Relaxed structures from a DFT study of interstitial C near the interface of Al2O3 on 4H-SiC(0001)

They can include metastable forms and reference structures, such as a clean host or a free molecule. Learned potentials proposed many of the starting structures, and made any amorphous part.

A periodic cell (Al50C76H4O81Si75, charge -3, net moment 1 μB), relaxed in HSE06:
286
Lattice="11.0974 0 0 -0.4268 11.0892 0 0.2194 0.2714 24.2736" pbc="T T T"
C 8.187 0.739 0.124
C 4.303 4.41 0.106
C 6.498 6.642 0.238
C 0.435 8.18 0.202
C 8.675 8.866 0.231
C 5.17 1.448 0.296
C 10.341 3.046 0.271
C 7.317 3.677 0.274
C 3.462 7.479 0.296
C 5.591 9.568 0.266
C 2.607 10.284 0.316
C 0.074 0.092 0.399
C 1.292 5.202 0.377
C 9.464 5.933 0.449
C 2.198 2.205 0.509
Si 4.75 6.142 0.749
Si 6.481 0.209 0.814
Si 8.61 2.468 0.813
Si 5.582 3.216 0.812
Si 6.896 8.363 0.83
Si 3.472 0.912 0.877
Si 2.657 3.965 0.871
Si 7.726 5.404 0.904
Si 1.722 6.979 0.857
Si 0.946 9.811 0.936
Si 8.996 10.613 0.854
Si 0.469 1.832 0.984
Si 9.918 7.662 0.967
Si 3.916 9.148 0.991
Si 10.718 4.708 1.085
C 6.463 0.256 2.746
C 5.586 3.219 2.744
C 4.739 6.177 2.714
C 3.47 0.991 2.797
C 8.595 2.471 2.753
C 2.613 3.978 2.794
C 7.726 5.427 2.804
C 1.754 6.934 2.782
C 9.875 7.668 2.844
C 6.909 8.391 2.756
C 0.893 9.877 2.821
C 9.012 10.621 2.766
C 0.47 1.772 2.858
C 10.713 4.706 2.915
C 3.907 9.142 2.86
Si 1.761 0.517 3.426
Si 9.852 1.256 3.424
Si 6.876 1.987 3.368
Si 3.892 2.73 3.397
Si 8.988 4.19 3.442
Si 6.005 4.943 3.384
Si 3.046 5.704 3.392
Si 8.159 7.157 3.42
Si 5.189 7.89 3.391
Si 2.19 8.647 3.439
Si 10.285 9.396 3.434
Si 7.305 10.118 3.393
Si 4.335 10.867 3.426
Si 0.921 3.482 3.469
Si 0.061 6.448 3.461
C 1.755 0.513 5.321
C 9.853 1.256 5.321
C 6.869 1.989 5.288
C 3.888 2.733 5.306
C 0.91 3.478 5.348
C 8.998 4.202 5.333
C 6.011 4.95 5.297
C 3.039 5.699 5.306
C 0.052 6.439 5.344
C 8.153 7.166 5.319
C 5.176 7.897 5.306
C 2.18 8.646 5.332
C 10.284 9.399 5.326
C 7.299 10.12 5.301
C 4.32 10.868 5.322
Si 6.448 0.265 5.93
Si 3.463 1.009 5.934
Si 0.472 1.745 5.935
Si 8.564 2.48 5.941
Si 5.595 3.227 5.923
Si 2.62 3.973 5.939
Si 10.713 4.707 5.945
Si 7.717 5.442 5.934
Si 4.743 6.181 5.94
Si 9.858 7.67 5.941
Si 6.872 8.398 5.941
Si 3.895 9.137 5.938
Si 0.9 9.878 5.943
Si 8.998 10.622 5.939
Si 1.762 6.922 5.952
C 6.435 0.26 7.819
C 3.455 1.01 7.82
C 0.469 1.743 7.816
C 8.557 2.483 7.832
C 5.598 3.233 7.818
C 2.614 3.971 7.827
C 10.709 4.707 7.826
C 7.724 5.452 7.82
C 4.739 6.184 7.838
C 1.757 6.916 7.837
C 9.856 7.674 7.819
C 6.863 8.403 7.835
C 3.883 9.141 7.835
C 0.898 9.871 7.826
C 8.994 10.626 7.823
Si 5.167 1.507 8.446
Si 2.179 2.246 8.443
Si 10.275 2.974 8.431
Si 10.712 11.101 8.442
Si 8.124 0.752 8.463
Si 7.296 3.744 8.473
Si 4.32 4.455 8.472
Si 1.324 5.191 8.464
Si 9.43 5.954 8.454
Si 6.45 6.674 8.478
Si 3.459 7.419 8.479
Si 0.468 8.142 8.461
Si 8.57 8.9 8.461
Si 5.582 9.631 8.492
Si 2.6 10.375 8.469
C 5.156 1.517 10.312
C 2.17 2.255 10.333
C 10.263 2.966 10.302
C 9.445 5.975 10.324
C 0.472 8.128 10.347
C 8.565 8.913 10.336
C 10.712 11.091 10.319
C 8.094 0.747 10.359
C 7.306 3.767 10.384
C 4.316 4.447 10.374
C 1.316 5.176 10.357
C 6.456 6.67 10.367
C 3.448 7.418 10.374
C 5.565 9.623 10.402
C 2.588 10.387 10.369
Si 3.454 1.041 10.946
Si 0.456 1.739 10.887
Si 8.554 2.477 10.877
Si 10.681 4.703 10.944
Si 8.989 10.634 10.935
Si 6.362 0.263 11.034
Si 5.609 3.217 10.995
Si 2.599 3.966 10.964
Si 4.747 6.185 10.97
Si 1.744 6.887 10.985
Si 9.851 7.697 10.978
Si 6.865 8.396 11.014
Si 3.853 9.144 11.027
Si 0.883 9.846 10.962
Si 7.782 5.509 11.054
H 0.45 1.721 12.368
O 8.503 2.416 12.53
O 10.573 4.65 12.527
H 4.72 6.166 12.46
O 3.5 1.164 12.581
O 5.668 3.115 12.636
O 2.653 3.973 12.632
O 1.827 6.823 12.627
O 9.755 7.877 12.625
O 6.927 8.272 12.605
O 0.816 9.636 12.594
O 9.108 10.742 12.561
O 6.114 0.33 12.655
O 8.031 5.678 12.683
O 3.71 9.238 12.668
Al 6.987 2.369 13.639
Al 8.143 7.479 13.59
Al 9.597 1.091 13.738
Al 3.545 2.682 13.748
Al 9.335 4.218 13.694
Al 2.103 8.621 13.748
Al 10.249 9.435 13.733
Al 4.197 10.932 13.711
Al 2.505 5.476 13.899
O 10.272 2.698 14.226
O 10.533 11.187 14.415
O 7.963 1.043 14.521
O 7.73 3.779 14.544
O 2.615 10.332 14.493
O 4.768 1.647 14.625
O 8.772 8.896 14.639
O 2.023 1.904 14.71
O 3.77 4.314 14.73
O 2.865 7.117 14.697
O 0.519 8.769 14.845
O 1.166 4.691 14.922
Al 1.14 11.203 14.865
Al 0.666 2.962 15.077
O 9.672 5.351 15.103
O 7.55 6.889 15.216
O 5.258 10.32 15.27
Al 7.709 5.19 15.66
Al 6.731 11.232 15.761
Al 0.088 5.679 15.933
Al 8.164 8.402 16.274
Al 4.745 1.485 16.358
Al 4.343 4.466 16.391
O 6.131 4.453 16.494
Al 2.948 7.239 16.452
O 0.721 10.762 16.635
O 6.449 1.547 16.699
O 11.155 2.454 16.702
O 1.073 6.953 16.694
O 4.67 7.708 16.741
Al 0.446 8.684 16.693
Al 4.424 9.547 16.733
O 2.586 8.972 16.938
O 7.556 10.135 16.859
O 9.752 8.481 17.129
O 3.662 11.186 17.116
O 4.031 2.885 17.203
O 3.16 5.561 17.226
O 8.498 4.787 17.31
Al 7.097 3.111 17.4
O 0.105 4.873 17.54
Al 0.435 1.011 17.608
Al 9.956 3.57 17.641
O 8.671 2.306 17.671
O 7.251 7.392 17.749
Al 2.158 10.571 17.801
O 2.022 1.216 18.334
Al 1.677 5.416 18.299
Al 5.466 7.641 18.332
O 5.474 9.488 18.303
Al 8.324 6.19 18.461
O 0.591 8.918 18.581
Al 7.005 10.283 18.604
Al 3.221 2.432 18.708
O 10.468 0.407 18.883
O 6.508 3.396 19.03
Al 9.91 8.683 18.973
O 2.092 3.765 19.1
Al 9.053 1.558 19.318
O 10.242 3.02 19.325
O 9.68 6.945 19.31
O 7.334 0.824 19.433
O 2.535 10.159 19.448
O 3.719 7.923 19.531
O 8.181 9.345 19.514
O 5.493 6.252 19.551
O 4.453 1.494 19.722
O 1.557 6.536 19.679
Al 1.99 8.422 19.721
O 8.028 5.291 19.921
Al 0.705 3.188 20.07
Al 6.065 2.195 20.238
Al 6.318 4.823 20.176
Al 3.473 11.108 20.503
Al 10.533 11.264 20.696
O 0.931 1.653 20.85
Al 4.401 7.011 20.808
O 10.204 9.41 20.764
Al 9.351 6.17 20.947
O 5.081 3.674 20.959
O 9.426 0.982 21.113
O 0.511 4.46 21.193
Al 8.443 9.152 21.345
Al 1.422 6.029 21.445
O 3.322 5.854 21.62
O 8.227 7.392 21.618
O 1.68 8.731 21.565
O 4.398 10.133 21.596
O 10.879 6.9 21.747
O 7.203 2.303 21.773
O 5.683 7.816 21.777
O 2.908 0.336 21.897
O 6.579 5.192 22.005
O 7.145 10.25 21.978
O 9.221 4.667 22.138
Al 8.159 0.838 22.343
Al 1.971 1.704 22.328
O 2.767 3.185 22.31
Al 4.057 4.324 22.304
Al -0.011 8.612 22.387
O -0.021 10.739 22.443
Al 7.651 3.914 22.591
Al 6.877 6.809 22.559
Al 5.618 9.431 22.579
Al 2.834 9.771 22.654
Al 10.828 4.307 22.791
O 9.284 9.085 23.095
O 3.7 8.255 23.215
C 0.655 0.547 23.327
O 1.15 5.367 23.259
H 5.341 1.71 23.473
H 9.74 6.28 23.636

A periodic cell (Al50C76H4O81Si75, charge -4), relaxed in HSE06:
286
Lattice="11.0974 0 0 -0.4268 11.0892 0 0.2194 0.2714 24.2736" pbc="T T T"
C 8.163 0.712 0.132
C 4.254 4.358 0.054
C 6.474 6.612 0.232
C 0.414 8.146 0.212
C 8.645 8.841 0.241
C 5.138 1.412 0.297
C 2.161 2.147 0.286
C 10.322 3.013 0.259
C 7.29 3.65 0.275
C 3.442 7.454 0.284
C 5.569 9.543 0.271
C 2.581 10.253 0.345
C 0.052 0.042 0.413
C 1.274 5.159 0.362
C 9.442 5.906 0.45
Si 4.716 6.098 0.714
Si 6.454 0.184 0.815
Si 8.594 2.442 0.804
Si 5.547 3.183 0.785
Si 2.613 3.868 0.818
Si 1.702 6.94 0.841
Si 6.87 8.334 0.829
Si 3.407 0.914 0.862
Si 7.703 5.376 0.898
Si 0.92 9.779 0.946
Si 8.977 10.588 0.861
Si 0.494 1.799 0.952
Si 9.896 7.635 0.966
Si 3.892 9.12 0.992
Si 10.699 4.672 1.07
C 6.445 0.229 2.748
C 8.579 2.445 2.749
C 5.565 3.192 2.73
C 4.718 6.142 2.695
C 3.452 0.962 2.792
C 0.457 1.743 2.842
C 2.594 3.936 2.763
C 7.708 5.4 2.801
C 1.739 6.901 2.772
C 9.857 7.641 2.846
C 6.89 8.362 2.756
C 0.877 9.846 2.832
C 8.993 10.595 2.773
C 10.698 4.677 2.905
C 3.891 9.111 2.862
Si 1.747 0.492 3.419
Si 9.844 1.233 3.411
Si 6.858 1.962 3.356
Si 3.872 2.698 3.382
Si 8.974 4.164 3.431
Si 5.986 4.913 3.37
Si 3.027 5.66 3.366
Si 0.046 6.418 3.45
Si 8.143 7.131 3.415
Si 5.17 7.857 3.381
Si 2.175 8.616 3.433
Si 10.269 9.37 3.434
Si 7.287 10.093 3.391
Si 4.312 10.843 3.417
Si 0.908 3.448 3.45
C 1.744 0.49 5.319
C 9.843 1.234 5.316
C 6.857 1.967 5.282
C 3.878 2.709 5.299
C 0.901 3.454 5.338
C 8.987 4.18 5.327
C 6 4.926 5.289
C 3.028 5.67 5.292
C 0.041 6.416 5.338
C 8.142 7.144 5.317
C 5.165 7.87 5.302
C 2.17 8.619 5.329
C 10.272 9.376 5.328
C 7.286 10.097 5.301
C 4.308 10.844 5.319
Si 6.436 0.243 5.925
Si 3.453 0.987 5.927
Si 0.463 1.722 5.927
Si 8.554 2.458 5.931
Si 5.584 3.204 5.914
Si 2.611 3.948 5.928
Si 10.705 4.684 5.934
Si 7.707 5.42 5.925
Si 4.731 6.155 5.931
Si 1.753 6.896 5.942
Si 9.849 7.648 5.936
Si 6.861 8.374 5.936
Si 3.885 9.113 5.931
Si 0.891 9.855 5.937
Si 8.987 10.602 5.934
C 6.429 0.241 7.817
C 3.451 0.992 7.818
C 0.464 1.725 7.811
C 8.553 2.464 7.826
C 5.594 3.215 7.814
C 2.61 3.951 7.82
C 10.705 4.689 7.818
C 7.719 5.434 7.813
C 4.734 6.163 7.834
C 1.752 6.895 7.83
C 9.851 7.656 7.816
C 6.858 8.384 7.833
C 3.877 9.121 7.832
C 0.894 9.852 7.825
C 8.988 10.608 7.821
Si 5.163 1.489 8.444
Si 2.175 2.229 8.438
Si 10.272 2.957 8.422
Si 9.426 5.937 8.446
Si 10.708 11.084 8.436
Si 8.119 0.734 8.46
Si 7.294 3.727 8.465
Si 4.316 4.436 8.468
Si 1.322 5.171 8.454
Si 6.446 6.655 8.474
Si 3.455 7.4 8.475
Si 0.465 8.122 8.457
Si 8.566 8.884 8.458
Si 5.576 9.611 8.489
Si 2.597 10.359 8.467
C 5.158 1.506 10.312
C 2.17 2.242 10.332
C 10.266 2.956 10.294
C 1.321 5.159 10.344
C 9.449 5.965 10.316
C 0.476 8.114 10.347
C 8.566 8.902 10.335
C 10.712 11.078 10.314
C 8.091 0.734 10.359
C 7.314 3.756 10.374
C 4.32 4.429 10.376
C 6.458 6.655 10.366
C 3.448 7.403 10.371
C 5.56 9.605 10.4
C 2.59 10.379 10.369
Si 0.456 1.727 10.881
Si 8.559 2.466 10.869
Si 10.689 4.695 10.931
Si 8.99 10.626 10.935
Si 6.357 0.245 11.036
Si 3.457 1.035 10.951
Si 5.623 3.204 10.994
Si 2.601 3.952 10.968
Si 4.747 6.171 10.967
Si 1.747 6.866 10.985
Si 9.855 7.689 10.98
Si 6.866 8.383 11.011
Si 3.847 9.13 11.032
Si 0.885 9.835 10.957
Si 7.79 5.498 11.05
H 0.441 1.714 12.363
O 8.53 2.412 12.52
O 10.6 4.666 12.515
H 4.724 6.154 12.457
O 6.1 0.29 12.649
O 3.509 1.183 12.584
O 5.726 3.117 12.631
O 2.654 3.966 12.636
O 1.829 6.784 12.62
O 9.764 7.886 12.626
O 6.936 8.268 12.603
O 0.82 9.638 12.591
O 9.122 10.752 12.562
O 8.057 5.676 12.677
O 3.687 9.227 12.67
Al 7.048 2.439 13.648
Al 8.164 7.508 13.596
Al 9.615 1.136 13.723
Al 9.372 4.292 13.704
Al 10.259 9.485 13.735
Al 4.207 10.986 13.731
Al 3.508 2.689 13.778
Al 2.127 8.687 13.764
Al 2.504 5.507 13.901
O 10.278 2.747 14.229
O 10.538 11.235 14.414
O 7.977 1.079 14.51
O 7.772 3.83 14.55
O 2.631 10.382 14.5
O 4.754 1.674 14.641
O 8.79 8.926 14.64
O 2.019 1.927 14.717
O 3.773 4.345 14.734
O 2.862 7.167 14.692
O 1.172 4.72 14.929
O 0.543 8.888 14.87
Al 1.133 11.213 14.915
Al 0.669 2.989 15.093
O 9.696 5.433 15.094
O 7.557 6.928 15.213
O 5.275 10.365 15.281
Al 7.731 5.237 15.674
Al 7.181 0.182 15.761
Al 0.11 5.724 15.946
Al 8.179 8.439 16.283
Al 4.791 1.536 16.377
Al 4.362 4.514 16.394
O 6.158 4.504 16.492
Al 2.944 7.291 16.454
O 6.506 1.612 16.686
O 0.084 2.488 16.71
O 1.075 7.027 16.658
O 4.675 7.749 16.738
Al 0.455 8.748 16.724
Al 4.441 9.59 16.748
O 0.743 10.842 16.69
O 7.574 10.174 16.859
O 2.605 9.033 16.959
O 9.76 8.527 17.141
O 3.702 11.238 17.135
O 4.077 2.934 17.218
O 3.164 5.609 17.218
O 8.53 4.811 17.31
Al 7.163 3.174 17.419
O 0.14 4.93 17.55
Al 0.471 1.102 17.71
Al 10.054 3.593 17.726
O 7.262 7.411 17.741
O 8.727 2.375 17.772
Al 2.195 10.644 17.835
Al 1.711 5.426 18.339
Al 5.472 7.673 18.333
O 5.499 9.518 18.298
O 2.081 1.288 18.382
Al 8.34 6.218 18.466
O 0.599 8.942 18.599
Al 7.026 10.319 18.613
Al 3.299 2.494 18.75
O 10.495 0.363 18.913
O 6.512 3.424 19.023
Al 9.917 8.72 18.992
O 2.171 3.824 19.107
O 10.486 2.932 19.326
O 9.688 6.973 19.316
O 7.377 0.854 19.439
Al 9.143 1.567 19.369
O 5.5 6.278 19.547
O 3.73 7.961 19.517
O 8.171 9.351 19.519
O 2.526 10.218 19.492
O 4.504 1.497 19.729
O 1.561 6.585 19.68
Al 1.999 8.467 19.736
O 8.05 5.291 19.91
Al 6.111 2.196 20.222
Al 6.325 4.844 20.175
Al 0.942 3.176 20.263
Al 3.437 11.182 20.573
Al 4.395 7.041 20.802
O 10.188 9.409 20.779
Al 10.561 11.255 20.75
O 5.082 3.689 20.931
O 0.933 1.588 20.956
Al 9.374 6.169 20.952
O 9.435 0.97 21.147
O 0.373 4.568 21.123
Al 1.383 6.067 21.438
Al 8.43 9.15 21.351
O 3.293 5.901 21.599
O 8.224 7.388 21.61
O 1.682 8.766 21.574
O 4.37 10.129 21.598
O 7.203 2.303 21.774
O 2.573 3.262 21.781
O 10.871 6.943 21.775
O 5.68 7.821 21.779
O 2.968 0.436 22.018
O 6.581 5.199 21.988
O 7.122 10.25 21.975
Al 3.932 4.298 22.177
O 9.181 4.68 22.163
Al 8.149 0.829 22.354
Al -0.018 8.645 22.408
Al 2 1.802 22.545
O 0.02 10.656 22.469
Al 7.622 3.915 22.598
Al 6.875 6.807 22.551
Al 5.594 9.431 22.579
Al 2.823 9.802 22.681
Al 10.796 4.295 22.769
O 9.254 9.088 23.105
O 1.147 5.314 23.234
O 3.687 8.258 23.213
C 0.629 0.499 23.334
H 5.308 1.667 23.473
H 9.719 6.264 23.639

A periodic cell (Al50C75H4O81Si75), relaxed in r2SCAN:
285
Lattice="11.0974 0 0 -0.4268 11.0892 0 0.2194 0.2714 24.2736" pbc="T T T"
C 4.235 4.346 0.037
C 8.113 0.735 0.126
C 2.066 2.034 0.198
C 10.267 2.983 0.204
C 6.485 6.642 0.219
C 3.434 7.444 0.249
C 0.445 8.078 0.184
C 8.763 8.869 0.219
C 5.576 9.552 0.241
C -0.394 10.896 0.193
C 5.095 1.414 0.27
C 7.259 3.668 0.253
C 1.252 5.106 0.323
C 2.593 10.213 0.315
C 9.429 5.896 0.429
Si 4.73 6.067 0.728
Si 6.416 0.195 0.818
Si 3.385 0.864 0.849
Si 8.543 2.458 0.805
Si 5.536 3.174 0.787
Si 2.59 3.807 0.785
Si 1.705 6.867 0.842
Si 0.398 1.773 0.892
Si 7.693 5.374 0.899
Si 6.832 8.351 0.865
Si 0.944 9.707 0.931
Si 8.883 10.675 0.922
Si 10.67 4.633 1.047
Si 9.943 7.591 0.983
Si 3.915 9.099 0.985
C 6.42 0.222 2.736
C 8.552 2.439 2.736
C 5.544 3.178 2.716
C 2.569 3.887 2.714
C 4.707 6.125 2.678
C 3.424 0.941 2.76
C 0.414 1.675 2.768
C 7.694 5.393 2.789
C 1.733 6.864 2.755
C 9.855 7.618 2.837
C 6.885 8.359 2.755
C 3.884 9.091 2.84
C 0.869 9.81 2.805
C 8.971 10.585 2.775
C 10.681 4.645 2.873
Si 1.728 0.453 3.403
Si 9.81 1.226 3.422
Si 6.837 1.952 3.366
Si 3.857 2.668 3.376
Si 0.883 3.407 3.421
Si 8.955 4.15 3.436
Si 5.98 4.893 3.376
Si 3.015 5.619 3.36
Si 8.137 7.113 3.423
Si 5.158 7.837 3.392
Si 2.169 8.584 3.429
Si 10.265 9.346 3.433
Si 7.256 10.086 3.412
Si 4.293 10.825 3.417
Si 0.037 6.383 3.452
C 1.725 0.47 5.296
C 9.827 1.222 5.308
C 6.842 1.954 5.277
C 3.862 2.688 5.282
C 0.883 3.423 5.305
C 8.972 4.166 5.318
C 5.988 4.911 5.28
C 3.015 5.642 5.274
C 0.03 6.392 5.326
C 8.131 7.131 5.311
C 5.153 7.853 5.295
C 2.159 8.597 5.314
C 10.258 9.361 5.316
C 7.27 10.085 5.301
C 4.291 10.828 5.306
Si 6.418 0.232 5.934
Si 3.433 0.97 5.928
Si 0.449 1.702 5.931
Si 8.538 2.447 5.941
Si 5.567 3.19 5.918
Si 2.592 3.924 5.924
Si 10.692 4.662 5.936
Si 7.694 5.408 5.934
Si 4.715 6.136 5.933
Si 1.742 6.874 5.942
Si 9.838 7.632 5.94
Si 6.848 8.36 5.946
Si 3.87 9.098 5.937
Si 0.878 9.837 5.938
Si 8.975 10.587 5.941
C 6.418 0.23 7.817
C 3.438 0.978 7.81
C 0.453 1.711 7.807
C 8.541 2.453 7.826
C 5.579 3.202 7.808
C 2.594 3.935 7.81
C 10.695 4.671 7.813
C 7.707 5.421 7.813
C 4.721 6.151 7.826
C 1.743 6.88 7.824
C 9.842 7.642 7.811
C 6.848 8.372 7.832
C 3.868 9.108 7.828
C 0.885 9.838 7.817
C 8.979 10.596 7.819
Si 2.161 2.216 8.447
Si 10.259 2.944 8.435
Si 10.699 11.073 8.445
Si 8.108 0.726 8.472
Si 5.147 1.48 8.451
Si 7.277 3.716 8.476
Si 4.298 4.426 8.47
Si 1.308 5.16 8.461
Si 9.414 5.925 8.454
Si 6.43 6.645 8.482
Si 3.442 7.389 8.482
Si 0.455 8.112 8.463
Si 8.556 8.875 8.467
Si 5.564 9.603 8.497
Si 2.585 10.348 8.473
C 5.15 1.496 10.314
C 2.165 2.231 10.336
C 10.258 2.943 10.305
C 1.31 5.152 10.347
C 9.438 5.952 10.32
C 0.469 8.105 10.346
C 8.56 8.894 10.34
C 10.709 11.07 10.318
C 8.09 0.728 10.366
C 7.297 3.746 10.38
C 4.306 4.423 10.368
C 6.446 6.648 10.368
C 3.441 7.394 10.374
C 5.555 9.601 10.4
C 2.584 10.367 10.37
Si 0.455 1.714 10.903
Si 8.551 2.46 10.897
Si 10.685 4.68 10.949
Si 6.366 0.237 11.049
Si 3.454 1.019 10.969
Si 5.606 3.197 11.004
Si 2.593 3.943 10.978
Si 4.742 6.158 10.984
Si 1.742 6.857 10.998
Si 9.855 7.67 10.993
Si 6.864 8.374 11.024
Si 3.85 9.117 11.046
Si 0.884 9.823 10.971
Si 8.991 10.616 10.957
Si 7.78 5.485 11.068
H 0.454 1.702 12.383
O 8.503 2.434 12.545
O 10.589 4.657 12.531
H 4.717 6.138 12.473
O 3.52 1.164 12.599
O 5.663 3.118 12.646
O 2.661 3.968 12.638
O 1.832 6.794 12.633
O 9.766 7.867 12.632
O 6.925 8.269 12.614
O 0.827 9.628 12.6
O 9.129 10.753 12.577
O 6.122 0.303 12.663
O 8.034 5.666 12.691
O 3.706 9.226 12.682
Al 8.161 7.506 13.602
Al 6.991 2.399 13.681
Al 9.351 4.242 13.71
Al 4.225 10.955 13.742
Al 9.628 1.113 13.764
Al 3.591 2.717 13.755
Al 2.133 8.66 13.774
Al 10.288 9.464 13.751
Al 2.53 5.511 13.909
O 10.297 2.729 14.246
O 10.578 11.215 14.428
O 7.987 1.064 14.528
O 2.639 10.369 14.519
O 4.828 1.687 14.638
O 7.75 3.8 14.577
O 8.793 8.939 14.628
O 2.074 1.959 14.723
O 3.804 4.355 14.729
O 2.89 7.164 14.704
Al 1.608 0.188 14.905
O 1.188 4.745 14.93
O 0.552 8.792 14.867
Al 0.705 3.012 15.081
O 9.683 5.417 15.087
O 7.556 6.938 15.226
O 5.286 10.36 15.302
Al 7.729 5.239 15.662
Al 7.198 0.176 15.779
Al 0.104 5.747 15.921
Al 8.2 8.446 16.256
Al 4.792 1.538 16.381
Al 4.378 4.516 16.394
O 6.165 4.512 16.506
Al 2.997 7.284 16.46
O 6.501 1.589 16.717
O 0.134 2.507 16.716
O 1.124 6.992 16.726
O 4.714 7.776 16.738
Al 0.524 8.729 16.698
O 0.781 10.865 16.685
Al 4.45 9.606 16.764
O 7.622 10.18 16.874
O 2.601 9.023 16.98
O 9.809 8.51 17.09
O 4.071 2.934 17.224
O 3.208 5.615 17.232
O 3.69 11.25 17.157
O 8.539 4.819 17.312
Al 7.175 3.165 17.37
O 0.107 4.95 17.537
Al 0.483 1.097 17.682
O 8.744 2.344 17.678
Al 10.038 3.603 17.658
O 7.332 7.458 17.759
Al 2.193 10.643 17.855
Al 1.69 5.484 18.273
Al 5.549 7.687 18.298
O 5.541 9.529 18.331
Al 8.412 6.238 18.438
O 2.037 1.295 18.503
O 0.604 8.997 18.614
Al 7.069 10.336 18.606
Al 3.279 2.529 18.75
Al 9.946 8.741 18.885
O 10.525 0.44 18.959
O 6.615 3.432 19.012
O 2.13 3.851 19.094
Al 9.096 1.617 19.316
O 10.395 2.987 19.317
O 9.728 7.039 19.335
O 7.375 0.863 19.441
O 5.552 6.32 19.53
O 3.738 7.985 19.521
O 8.321 9.439 19.526
O 2.567 10.207 19.497
O 1.566 6.609 19.663
Al 2.019 8.469 19.71
O 4.486 1.539 19.765
O 8.091 5.367 19.918
Al 6.382 4.878 20.115
Al 6.117 2.227 20.195
Al 0.842 3.195 20.153
Al 3.421 11.21 20.567
Al 10.934 0.323 20.782
Al 4.43 7.055 20.76
O 5.158 3.75 20.874
Al 9.391 6.217 20.945
O 10.313 9.627 21.025
O 9.388 1.079 21.135
O 0.422 4.562 21.104
O 0.805 1.76 21.219
Al 8.516 9.245 21.326
Al 1.435 6.043 21.386
O 3.337 5.924 21.59
O 1.709 8.771 21.581
O 8.291 7.493 21.663
O 4.372 10.251 21.682
O 7.164 2.338 21.799
O 2.785 3.265 21.804
O 10.907 6.935 21.767
O 5.678 7.892 21.779
O 2.764 0.342 21.958
O 6.587 5.271 21.979
O 7.191 10.293 21.973
Al 4.065 4.362 22.145
O 9.186 4.704 22.148
Al 8.139 0.902 22.343
Al 0.078 8.586 22.392
Al 2.126 1.865 22.479
Al 6.892 6.878 22.525
Al 5.668 9.515 22.527
Al 7.609 3.958 22.568
Al 10.792 4.241 22.698
Al 2.826 9.786 22.657
O 1.146 5.264 23.207
O 3.623 8.182 23.202
O 9.318 9.157 23.172
O 10.889 11.059 23.175
H 5.293 1.674 23.444
H 9.706 6.25 23.618
